Calculated properties

r²SCAN+rVV10 run on amorphous HfO2 with 6.7 OH per nm², reaction [C7H5O2]* + HfCl4 → Cl* + [C7H5O2]HfCl3* at a full inhibitor layer of benzoic acid (bound by PhCOOH + OH* → C7H5O2* + H2O; 5.0 per nm²), 1.19 nm² cell (remark: not checked against measurements; from a constrained structure, not a true saddle; one patch of a glass that a learned potential made) finished: transition-state energy relative to the separated reactants = 3.03 eV, activation barrier from the adsorbed state = 3.47 eV
transition-state theory on rev-vdW-DF2//r²SCAN+rVV10 run on TiN (100), bare, bis(ethylcyclopentadienyl)ruthenium adsorbed on a full inhibitor layer of butanoic acid (bound by nPrCOOH → C4H7O2* + ½ H2; 5.6 per nm²), supercell area 1.78 nm², p_gas = 10 Pa (remark: not checked against measurements; with estimated vibrations) finished: log10(θ) at adsorption-desorption equilibrium for the intact molecule, 250 °C, reactions ignored = -10.2